Q: What does r²SCAN+rVV10 give for initially bare rutile GeO2(110), after adsorbing 5.6 HCl per nm² (1.07 nm² cell) (remark: sensitive to the slab's thickness)?
A: The average Bader charge on added H atoms coordinated to 1 O is 0.63 e and the average H–O distance for added H with 1 bonded O neighbours is 0.993 Å.